Computed values

| Compound | Space group | System | Functional | Remark | Result |
|---|---|---|---|---|---|
| amorphous In-Zn oxide (In:Zn = 5:1) | - | O atom (bonded to 3 In and 1 Zn; 2.85 Å from the defect) at interstitial H (charge -1; as H on metal; nearest metals In at 1.9 Å, In at 1.9 Å, In at 3.1 Å, In at 3.3 Å and Zn at 3.4 Å) | r²SCAN | such values missed their lab check; a learned potential made the glass; usually not the lowest form at this charge | ¹⁷O quadrupole coupling C_Q (eQV_zz/h) -1.75 MHz; asymmetry parameter of the nuclear quadrupole interaction 0.35 |
| CH3O adsorbed on PF3-precovered Ru(0001) with 2.9 PF3 per nm² | - | in-plane cell area 1.02 nm² | r²SCAN+rVV10//rev-vdW-DF2 | the same calculation in rev-vdW-DF2 missed its lab check on clean surfaces | formation energy relative to CH4(g), H2O(g) and H2(g) 0.32 eV; adsorption energy penalty vs. the clean surface (positive = weaker binding) 0.00 eV |
| gallium nitride | - | Li-Fe pair (Li_Ga–Fe_Ga), most favourable atomic arrangement for each defect charge | DD-r²SCAN | not checked against measurements | relaxation volume ΔV_rel of the -2 charge state, Fermi energy at the valence band edge 2.8 Å3; ΔV_rel (q = -2, EF = EC) -9.2 Å3; linear strain dependence of the formation energy under in-plane biaxial tension on (001), defect charge -2, Fermi level pinned at the valence band edge -23 meV/%; strain derivative of the defect formation energy for uniaxial stress along [100] (tensile strain positive), charge state -2, EF at the VBM, minimum over defect orientations -11 meV/%; strain coefficient of the formation energy (tension positive) for uniaxial loading along [100] with free lateral relaxation, most positive over orientations, charge -2, Fermi level at EV -6 meV/% |
| crystalline InGaZnO4 (R3m) at a substitutional Te doping level of 1.4×10²¹/cm³ (In-site fraction 11.1%) | - | host crystal with unmixed Ga and Zn layers at its undoped r2SCAN lattice constants, regularly spaced neutral dopants on sites with mirror symmetry only, without spin-orbit effects | LAK on r²SCAN geometries | not checked against measurements; another form is close in energy, and other methods may prefer it | ΔEV on doping (host-core aligned) 0.034 eV; unfolded weight at the valence band edge Ev 99 %; Te character of the VBM 0.0 %; doping-induced conduction band edge shift (aligned at the host cores) 0.334 eV; spectral weight retained by the conduction band edge 71 %; proportion of the CBM wavefunction residing on Te 8.3 % |
| B adsorbed on Al/Ru-terminated RuAl(110) | - | 1.3 × 10¹⁴ B atoms/cm², lowest-energy position | BEEF-vdW on rescaled rev-vdW-DF2 geometries | the same calculation in rev-vdW-DF2 missed its lab check on pure metals | Ead of B with μ_B = E(BH3) − (3/2) E(H2) (gas-phase molecules, negative if exothermic) -1.04 eV |
| rutile TiO2 with 2 Y for Ti and 1 O vacancy in 8 formula units | - | lowest arrangement found, (101) film clamped to the lattice of IrO2, space group P1, the ideal rutile cell's axes | LDA | not checked against measurements; the rutile cell is partly reconstructed; the film keeps a shear from its dopants' order | lattice parameter a 4.616 Å; b 4.447 Å; cell length c 3.179 Å |
| 2H-WS2 | P63/mmc | C on S's site next to Mo on W's site, 2H polytype, at the measured lattice, charge 0, atom: W with 1 C at 2.02 Å and 5 S at 2.41 to 2.43 Å, 2.0 Å from the defect | HSE06 ΔSCF on r²SCAN geometries | such values missed their lab check, which had only other elements | W 4f core-level shift relative to the perfect crystal -0.17 eV |
| bare IrO2(110) | - | etch step CCl4(g) → CCl3 (on 1 Ir) + Cl (on 1 Ir), where the CCl3 is held only through its Cl, with no bond from its C to the surface (CCl4 breaking its C-Cl bond), 1.20 nm² cell | rev-vdW-DF2//r²SCAN+rVV10 | not checked against measurements | intrinsic barrier from the adsorbed state 0.17 eV; apparent activation barrier relative to the separated reactants -1.46 eV; overall energy barrier (largest energy rise from any state to any later state) 0.21 eV |
| orthorhombic hafnia | Pca2_1 | O-Si pair (O_i–Si_Hf), charge +2, at a 3-fold site of O, C1 symmetry, local vibrational mode: the 2nd highest of 4 | PBEsol at r²SCAN's lattice | its lab check passed, but had no case like this | harmonic vibrational wavenumber 859 cm-1 |
| protonolysis reaction HfF4(g) + PH3(g) → Hf(PH2)F3(g) + HF(g) | - | - | r²SCAN-D4//ωB97X-D3(BJ) | the same calculation in ωB97M-V missed its lab check on activation energies; the saddle lies below the separated products | ΔH‡(298 K) relative to separated reactants on the singlet surface 123.2 kJ mol⁻¹ |
| tetragonal hafnium silicate | I4_1/amd | Ru-on-Si substitution, chemical potentials referenced to the elemental phases | HSE06 | a hybrid suits this metal reservoir poorly; not checked against measurements | formation energy with the Fermi level at midgap 8.61 eV; stable charge state q at midgap EF 0.00 e; formation energy at the VBM for charge state +2 4.84 eV; formation energy at the VBM for charge state +1 6.16 eV; formation energy at the VBM for charge state -1 12.41 eV; formation energy at the VBM for charge state -2 17.80 eV |
| third transition state in the aqueous cleavage of the Si-N bond of SiCl(OH)2-NHSiH3 (a cluster model of nitride with leftover Cl) by H2PO4⁻ | - | 3 further explicit waters, etchant at 1 mol/L, associative path; at this point: Si-N breaks | ωB97M-V/SMD//B3LYP-D4 | - | Wiberg bond index of the Si–N bond to the leaving group 0.14; central Si atomic charge (IAO) 1.77 e; IAO charge on the leaving N -1.00 e |
| MoBr3* on Si-terminated Mo3Si(110) precovered with 17.7 Si*/nm² | - | in-plane cell area 1.35 nm² | rev-vdW-DF2 | this method missed its lab check on clean surfaces; the surface itself rearranges; an adsorbed state may be short-lived; the search may have missed a lower arrangement of the layer | adsorption energy E_ads (negative = bound) -4.37 eV; adsorption energy penalty vs. the clean surface (positive = weaker binding) 0.26 eV |
| cubic Y2O3 | Ia-3 | F on O's site next to N on O's site, charge -1, spin 1/2, about C1 symmetry, nucleus: O with 4 Y at 2.21 to 2.29 Å, 2.25 Å from the atom with the most spin | r²SCAN on HSE06 geometries | this charge is never the stable one; in a test radical the isotropic part was over 25% off the all-electron value | Fermi contact hyperfine coupling a_iso of ¹⁷O -16.5 MHz; electron–nuclear dipolar coupling constant T for ¹⁷O (A∥ = A_iso + 2T) -4.02 MHz |
| alpha-quartz SiO2(0001) carrying 9.7 geminal silanols per square nanometre | - | band of the bend of OH bonded to Si (mixed with the antisymmetric Si-O stretch of OH bonded to Si; 6 modes per cell) at the reacting site before the step O-H* + HfCl4 → O-HfCl3* + HCl, in-plane cell area of 1.4 nm² | r²SCAN+rVV10 | not checked against measurements | surface-normal component of the infrared intensity per cell 32 km/mol |
| an O vacancy with added 2 H near the interface of amorphous ZrO2 on amorphous SiO2 | - | 0.3 Å into the amorphous ZrO2 from interface 1 | HSE06 | one site in one model; this method missed its lab check | Fermi-contact term A_iso for Zr-91, atom of highest spin density, q = -1 -4.8 MHz |
| the reaction COOH* → CO* + OH* on Al-terminated D023-ZrAl3(110) | - | - | RPBE//rev-vdW-DF2 | not checked against measurements | reaction energy E_rxn, non-interacting separate adsorbates -0.73 eV |
| P-doped silica glass (PSG, atomic P/Si = 1/8, Si32P4O74 supercell) | - | reaction P-O + HBr → P-Br + H-O of one molecule with one P-O bond, one 1.58 Å P–O bond picked for a low transition state and a low product, attacked P bonded to 4 O, leaving O bonded to 1 P and 1 Si at 143° to the bond | rev-vdW-DF2 on r²SCAN+rVV10 geometries | not checked against measurements; the glass is a bond-switching model | ΔE(free molecule + empty glass → pre-reaction complex) 0.23 eV |
| Si(SiH3)3-Br + OH⁻ (Si-Br cleavage in water, cluster model of halogen-etched Si) | - | 1 M etchant, no further explicit water, direct path not via an adduct | r²SCAN-D4/SMD//B3LYP-D4 | this method missed its lab check; the change with temperature is unreliable; rough, as its top isn't a saddle; with so few waters the barrier may be far off | log10 of the per-bond transition state theory rate in s⁻¹ at 80 °C in 1 M etchant 9.6 |
| slab of Si(110) whose top-layer atoms are each capped with one H | - | etch step (*Si)(*SiH)2SiH + H2O(g) + NH3(g) → (*Si)(*SiH)2Si(OH) + H2(g) + NH3(g) (H2O replacing H, with NH3 as the proton's relay), simulation cell of 1.25 nm² | HSE06-D3(BJ)//r²SCAN+rVV10 with a CCSD(T) cluster correction | r2SCAN+rVV10 missed its lab check on barriers | ΔE‡ relative to the adsorbed reactants 1.26 eV; transition state energy ETS referenced to the free reactants 0.75 eV; activation barrier in the backward direction from an intermediate 1.55 eV |
| CHOH adsorbed on N(CH3)2-precovered Mo(110) with 2.7 N(CH3)2 per nm² | - | in-plane cell area 1.12 nm² | rev-vdW-DF2 | this method missed its lab check on clean surfaces; an adsorbed state may be short-lived | adsorption energy penalty vs. the clean surface (positive = weaker binding) -0.02 eV |
| Al–Sc co-doped polar o-phase Hf0.5Zr0.5O2 (Pca2_1) with Al on 3.12% and Sc on 3.12% of cation sites, compensated by vacancies on 1.56% of O sites | - | zero pressure, single Hf15Zr15AlScO63 SQS realization, uniform (no nucleation or domain walls) switching via Pbcm with through-plane O displacement past the cations | HSE06 on r²SCAN+rVV10 geometries | not checked against measurements | switching barrier Eb 165.6 meV per formula unit |
| OH-terminated anatase TiO2(001) (4.7 terminal OH nm⁻²) | - | surface O atom (bonded to 2 Ti, and to Ti of the adsorbate; 1.1 Å below the adsorbate-free surface's top heavy atom) beside the adsorbed product of the step O-H* + Ti(OMe)4 → O-Ti(OMe)3* + MeOH, surface concentration Γ = 0.78 nm⁻² | r²SCAN ΔSCF on r²SCAN+rVV10 geometries | its lab check passed, but had no case like this; the real surface's full reconstruction is left out; the product may have lower forms | EB(O 1s) (adsorbate-free surface E_vac = 0, calibrated to one experimental line) 535.28 eV; O 1s BE shift from the substrate signal -0.38 eV; ΔBE_initial(O 1s) vs. substrate peak -0.54 eV; O 1s core-level shift from the substrate line (final-state part only) 0.16 eV |
| reaction Al(N(CH3)2)(hfac)* → Al(hfac)* + N(CH3)2* on Al/Cu-terminated η2-CuAl(001) (axes b < c < a) | - | hfac: hexafluoroacetylacetonate | harmonic transition-state theory on r²SCAN+rVV10//rev-vdW-DF2 | the same calculation in rev-vdW-DF2 missed its lab check on barriers; the saddle has no imaginary mode on a rigid slab | log10 kf(200 °C) in s⁻¹ -1.8; log10 kf(300 °C) in s⁻¹ 0.9; log10 kf(400 °C) in s⁻¹ 2.8; log₁₀(k_−1/s⁻¹), reverse step, per site with θ = 1 for each reacting adsorbate, T = 300 °C 8.7 |
| third transition state in the aqueous oxidation of the Si-H bond of SiH(NH2)2-H (a cluster model of hydrogen-rich nitride or polysilazane) by HO2⁻ | - | 3 further explicit waters, etchant at 1 mol/L, multistep oxidation; at this point: Si-O forms and 2 H transfers | B3LYP-D4/C-PCM | - | silicon–hydrogen separation along the bond to the leaving group 1.497 Å; imag. freq. (abs. value) 84 cm-1; internuclear distance of the nascent Si–O bond 2.672 Å; entering group–reaction centre–leaving group angle 75 ° |
| AlInSe3 quintuple layer of α-In2Se3 type (Se-In-Se-Al-Se from the top) | - | polar starting point (bottom metal in tetrahedra, top metal in octahedra), relaxed | LDA | not checked against measurements; another form is lower than the polar one | lattice constant 3.873 Å; vertical distance between the topmost and bottommost atoms 6.42 Å; zX,mid − (zM1 + zM2)/2 0.294 Å; perpendicular 2D polarization P⊥ (positive from bottom to top) -12.71 pC/m; vacuum-to-vacuum electrostatic potential step (top minus bottom) -1.436 V |
| 2-atom rhenium nucleus on the clean AlN(10-10) surface | - | no reaction with the surface | PBEsol | the same calculation in r2SCAN+rVV10 missed its lab check | relative energy of the upright or heaped isomer with respect to the flat-lying isomer 1.44 eV |
| amorphous In-Ga oxide (In:Ga = 1:1) | - | O atom (of a hydroxyl; neighbours Ga at 1.98 Å (which has 5 O), In at 2.03 Å (4 O); H at 0.990 Å; 0.99 Å from the defect) at interstitial H (charge +1; as a hydroxyl; nearest metals In at 2.4 Å, Ga at 2.4 Å, Ga at 2.5 Å, In at 2.6 Å and In at 3.8 Å), 1 eV broadening, energy scale calibrated to ZnO's measured peak | r²SCAN with half a core hole | such values missed their lab check; a learned potential made the glass | O K-edge onset energy (σ = 0.25 Mb) 532.59 eV; absorption-weighted mean photon energy ⟨E⟩ at the O K edge from 528 to 548 eV 540.45 eV; oxygen K-edge absorption peak energy (1st of 4 peaks) 533.6 eV; energy of the 2nd of 4 peaks in the O K-edge XANES 538.4 eV; hν at O K-edge XAS peak 3 of 4 540.4 eV; O K-edge XAS peak position (4th of 4 peaks) 544.5 eV |
| alpha-aluminum oxide | - | Si-on-Al substitution, net magnetization 0 μB (q = -1), 1 μB (q = -2) | HSE06 | it has rearranged away from the named sites; from an extrapolated curve; such values missed their lab check | structural relaxation energy of the q = -2 state from the atomic positions of the q = -1 state 2.73 eV; Huang–Rhys factor S for relaxation in charge state -2 from the geometry of charge state -1 62 |
| amorphous InGaZnO4 (cooled at 3 K/ps) | - | Ga atom (bonded to 4 O; 1.95 Å from the defect) at an O vacancy with one H 4.4 Å away (charge +1; as H on metal; the missing O was bonded to 2 Ga and 1 Zn; the metals nearest to the vacant site are Ga at 1.8 Å, Ga at 2.0 Å, Zn at 2.7 Å, Zn at 2.9 Å and Zn at 3.2 Å) | r²SCAN | such values missed their lab check; a learned potential made the glass | ⁷¹Ga quadrupolar coupling constant C_Q 17.5 MHz; asymmetry parameter of the nuclear quadrupole interaction 0.42 |
| tetragonal BTO | - | Be-on-Ti substitution | r²SCAN | the perfect host is probably unstable at 0 K; this charge state isn't settled | QTAIM charge of the Be atom with the defect in the +2 charge state 1.76 e; QTAIM charge of the Be atom with the defect in the +1 charge state 1.76 e; QTAIM charge of the Be atom with the defect in the -2 charge state 1.76 e |
| bare W(110) | - | ordered monolayer of the carboxylic acid C7H5F9O2 (R-COOH → RCOO* + ½ H2, R = 1H,1H,2H,2H-perfluorohexyl) | optB88-vdW on rev-vdW-DF2 geometries | this kind of calculation missed its lab check; at one density or more, a carboxylate has bent over, and binds through its carbon too | energetically most favorable coverage on a per-molecule basis (out of 2.36, 2.83 and 3.54) 2.36 molecules/nm² |